When the band of the bend of OH bonded to Hf (the lower in wavenumber of 2 such; one mode per cell) at the reacting site after the step O-Hf(C5H5)(OH)2* + H2O → O-Hf(OH)3* + CpH (earlier: HfCp(NMe2)3 binds at O-H and loses NMe2 as HNMe2, then H2O replaces the grafted group's NMe2 with OH, releasing HNMe2 (twice)) on α-cristobalite SiO2(101) with 4.9 single silanols per nm² (1.6 nm² cell) is calculated with PBEsol (remark: not checked against measurements; the product may have lower forms), the integrated IR absorption intensity per cell, polarised along the surface normal is 11 km/mol.

When the band of the antisymmetric deformation of CH3 bonded to Si (6 modes per cell) at the reacting site after the step Si-H* + SiMe3(NMe2) → Si-SiMe3* + HNMe2 on Si(110), with one H on each top Si atom (1.3 nm² cell) is calculated with rev-vdW-DF2 (remark: not checked against measurements; the product may have lower forms), the integrated IR absorption intensity per cell, polarised along the surface normal is 3.8 km/mol.

When the band of the twist of NH2 bonded to two Si (mixed with the Mo-N stretch of N bonded to Mo and Si; one mode per cell) at the reacting site before the step N-MoCl4* + NH3 → N-MoCl3(NH2)* + HCl (earlier: MoCl5 binds at N-H and loses Cl as HCl; one surface proton had also moved) on β-Si3N4(0001) covered with NH2 (6.0 nm⁻²) and NH (6.0 nm⁻²) (simulation cell of 1.5 nm²) is calculated with rev-vdW-DF2 (remark: not checked against measurements), the integrated IR absorption intensity per cell, polarised along the surface normal is 28 km/mol.